Simulation summary

We ran PBEsol with the coupling to phonons on Ba2AlSi3 (space group P-6m2) and found that its Sommerfeld coefficient is 12.42 mJ/(mol K²).
When ThTl3 (space group Pm-3m) is calculated with PBEsol with the coupling to phonons, the Sommerfeld coefficient is 7.90 mJ/(mol K²).
We ran PBEsol with the coupling to phonons on NaPtGa2 (space group Fm-3m) and found that its Sommerfeld coefficient is 3.59 mJ/(mol K²).
When LuScRu2 (space group Fm-3m) is calculated with PBEsol with the coupling to phonons, the Sommerfeld coefficient is 11.25 mJ/(mol K²).
When tetragonal calcium disilicide is calculated with PBEsol with the coupling to phonons, the Sommerfeld coefficient is 2.65 mJ/(mol K²).
When BaRh3Ga2 (space group P6/mmm) is calculated with PBEsol with the coupling to phonons, the Sommerfeld coefficient is 8.64 mJ/(mol K²).
We ran PBEsol with the coupling to phonons on ScRhCu3Zn (space group R3m) and found that its Sommerfeld coefficient is 17.18 mJ/(mol K²).
We ran PBEsol with the coupling to phonons on Li2AgPb (space group F-43m) and found that its Sommerfeld coefficient is 3.62 mJ/(mol K²).
We ran PBEsol with the coupling to phonons on Sr2Rh2Ir3B4 (space group F222) and found that its Sommerfeld coefficient is 19.83 mJ/(mol K²).
We ran PBEsol with the coupling to phonons on ScTiN2 (space group R-3m) and found that its Sommerfeld coefficient is 4.28 mJ/(mol K²).
We ran PBEsol with the coupling to phonons on KIrAs (space group P4/nmm) and found that its Sommerfeld coefficient is 6.37 mJ/(mol K²).
When NaSn2Sb2 (space group R-3m) is calculated with PBEsol with the coupling to phonons, the Sommerfeld coefficient is 11.36 mJ/(mol K²).
We ran PBEsol with the coupling to phonons on ReGa4 (space group Im-3m) and found that its Sommerfeld coefficient is 7.69 mJ/(mol K²).
When 1T-rhodium ditelluride (space group P-3m1) is calculated with PBEsol with the coupling to phonons, the Sommerfeld coefficient is 6.44 mJ/(mol K²).
We ran PBEsol with the coupling to phonons on YIrC2 (space group Amm2) and found that its Sommerfeld coefficient is 3.52 mJ/(mol K²).
When Zr2CN (space group R-3m) is calculated with PBEsol with the coupling to phonons, the Sommerfeld coefficient is 3.47 mJ/(mol K²).
We ran PBEsol with the coupling to phonons on Nb2CN (space group R-3m) and found that its Sommerfeld coefficient is 4.99 mJ/(mol K²).
When CaLaHg4 (space group P6/mmm) is calculated with PBEsol with the coupling to phonons, the Sommerfeld coefficient is 12.12 mJ/(mol K²).
When Ra3Sr (space group Pm-3m) is calculated with PBEsol with the coupling to phonons, the Sommerfeld coefficient is 19.92 mJ/(mol K²).
When cubic silicon diphosphide is calculated with PBEsol with the coupling to phonons, the Sommerfeld coefficient is 1.18 mJ/(mol K²).
When CaRu2P2 (space group I4/mmm) is calculated with PBEsol with the coupling to phonons, the Sommerfeld coefficient is 4.06 mJ/(mol K²).
When half-Heusler MgNiSb (space group F-43m) is calculated with PBEsol with the coupling to phonons, the Sommerfeld coefficient is 4.22 mJ/(mol K²).
When Th2SnTe (space group R-3m) is calculated with PBEsol with the coupling to phonons, the Sommerfeld coefficient is 9.81 mJ/(mol K²).
We ran PBEsol with the coupling to phonons on LiIn2 (space group F-43m) and found that its Sommerfeld coefficient is 4.41 mJ/(mol K²).
We ran PBEsol with the coupling to phonons on Y3CdO (space group Pm-3m) and found that its Sommerfeld coefficient is 6.20 mJ/(mol K²).
We ran PBEsol with the coupling to phonons on SrIr2SiP (space group I4mm) and found that its Sommerfeld coefficient is 4.39 mJ/(mol K²).
When Nb4W (space group Fmmm) is calculated with PBEsol with the coupling to phonons, the Sommerfeld coefficient is 24.77 mJ/(mol K²).
When KRh2As2 (space group I4/mmm) is calculated with PBEsol with the coupling to phonons, the Sommerfeld coefficient is 4.51 mJ/(mol K²).
When PdAu3 (space group I4/mmm) is calculated with PBEsol with the coupling to phonons, the Sommerfeld coefficient is 3.48 mJ/(mol K²).
We ran PBEsol with the coupling to phonons on Zr6PdSb2 (space group P-62m) and found that its Sommerfeld coefficient is 21.60 mJ/(mol K²).
When Ba2CuSi2P (space group P3m1) is calculated with PBEsol with the coupling to phonons, the Sommerfeld coefficient is 6.81 mJ/(mol K²).
We ran PBEsol with the coupling to phonons on MoTcRh2 (space group I-4m2) and found that its Sommerfeld coefficient is 17.64 mJ/(mol K²).